We ran HSE06 on the Ru-Rh-Al compound Ru2RhAl3 [P4/mmm, #123] and found that its formation energy is -1.0 eV/atom.